Simulation summary

Task: estimate the a photodiode's simulation (drift-diffusion, with HSE06's gap and AMSET on r2SCAN's bands) result for ordered Mg0.75Zn0.25S (space group P-43m, no. 215) (remark: for evenly absorbed light, since the calculation absorbs none).
Answer: photodiode 3 dB bandwidth 1.21 GHz and saturation photocurrent density 160.3 A/cm²

Task: estimate the a photodiode's simulation (drift-diffusion, with HSE06's gap and AMSET on r2SCAN's bands) result for BaSi4O9 (space group P321) (remark: for evenly absorbed light, since the calculation absorbs none).
Answer: photodiode 3 dB bandwidth 0.32 GHz and saturation photocurrent density 92.6 A/cm²

Task: estimate the a photodiode's simulation (drift-diffusion, with HSE06's gap and AMSET on r2SCAN's bands) result for chalcopyrite LiInTe2 (space group I-42d) (remark: for evenly absorbed light, since the calculation absorbs none).
Answer: photodiode 3 dB bandwidth 2.07 GHz and saturation photocurrent density 346.7 A/cm²

Task: estimate the a photodiode's simulation (drift-diffusion, with HSE06's gap and carriers and r2SCAN's spectrum) result for InAgS2 (space group Pna21, no. 33) (wavelength: 193, thickness: 2000, diameter: 50, bias: 3, gap: HSE06, bands: hse06).
Answer: photodiode 3 dB bandwidth 9.97 GHz, photodiode quantum efficiency (QE) at 193 nm 100 %, bandwidth-efficiency product 9.97 GHz and saturation photocurrent density 368.8 A/cm²

Q: What does a photodiode's simulation (drift-diffusion, with HSE06's gap and AMSET on r2SCAN's bands) give for CsHg2Br4 (space group P1) (wavelength: 200, thickness: 2000, diameter: 80, bias: 5, gap: HSE06, bands: semilocal)?
A: The photodiode 3 dB bandwidth is 0.43 GHz, the photodiode quantum efficiency (QE) at 200 nm is 100 %, the bandwidth-efficiency product is 0.43 GHz and the saturation photocurrent density is 34.1 A/cm².

Task: estimate the a photodiode's simulation (drift-diffusion, with HSE06's gap and AMSET on r2SCAN's bands) result for BaSrCe2O6 (space group Pmc21) (wavelength: 248, thickness: 2000, diameter: 50, bias: 3, gap: HSE06, bands: semilocal).
Answer: photodiode 3 dB bandwidth 0.37 GHz, photodiode quantum efficiency (QE) at 248 nm 100 %, bandwidth-efficiency product 0.37 GHz and saturation photocurrent density 64.2 A/cm²

Task: estimate the a photodiode's simulation (drift-diffusion, with HSE06's gap and carriers and r2SCAN's spectrum) result for Au2SbS2 (space group C2/m, no. 12) (remark: for evenly absorbed light, since the calculation absorbs none).
Answer: photodiode 3 dB bandwidth 2.34 GHz and saturation photocurrent density 338.1 A/cm²

Task: estimate the a photodiode's simulation (drift-diffusion, with HSE06's gap and AMSET on r2SCAN's bands) result for α-B2O3 (remark: for evenly absorbed light, since the calculation absorbs none).
Answer: photodiode 3 dB bandwidth 0.54 GHz and saturation photocurrent density 96.9 A/cm²